DFT results

crystal, space group, case, functional, remark, result, experiment
ordered Ge0.25Si0.75O2, "C2/m, no. 12", "under biaxial strain of +2% in the (100) plane, other dimensions fixed", PBEsol, without LO-TO splitting, ω_max(Γ) 852 cm-1, -
MgS2, "R-3m, no. 166", initial space group R-3m, GW (G₀W₀@PBE), -, "calculated direct gap E_g,dir 2.431 eV", -
PtTe2, -, "two-dimensional (2D) nanosheet, both in-plane lattice constants changed by +4%", revPBE, -, ionisation energy 4.74 eV, -
InGa3P4, Pm, -, PBE, -, "calculated direct gap E_g,dir 0.897 eV", -
Fe5Co3Ni2, "Cmmm, no. 65", -, PBEsol, -, D(E_F) 1.089 states/eV per atom; spin polarization P close to the Fermi level -73.41 %; maximum local spin moment 2.733 Bohr magnetons, -
ordered Ta0.5Nb0.5Co2, "P-6m2, no. 187", +1.6% equibiaxial strain in (0001), PBE, -, volume 12.9 A^3/atom, -
SiPb, "P63/mmc, no. 194", -, PBEsol, -, density 8.048 g/cm³; average distance from each atom to its closest neighbor 2.912 angstrom; cell parameter a 3.886 angstrom; length of lattice vector c 7.423 angstrom; ⟨d⟩ from the Pb site to its 6 NNs 2.912 angstrom, -
TiO2, P3221, +0.8% biaxial strain in the (0001) plane, PBE0, -, "calculated direct gap E_g,dir 5.883 eV", "unstrained TiO2 (anatase, I41/amd): smallest direct gap = 3.5 eV"